formula, system, functional, remark, quadrupole coupling C_Q of ¹⁷O [MHz]
InGaZnO₄ with an amorphous structure, "O atom (bonded to 2 In, 1 Ga and 1 Zn; to 1 In, 1 Ga and 1 Zn without the defect; 2.84 Å from the defect) at interstitial H (charge -1; as H on metal; nearest metals Ga at 1.6 Å, Zn at 2.9 Å, Ga at 3.2 Å, In at 3.2 Å and Ga at 3.3 Å)", LAK on r2SCAN geometries, such values missed their lab check; a learned potential made the glass; usually not the lowest form at this charge, 4.33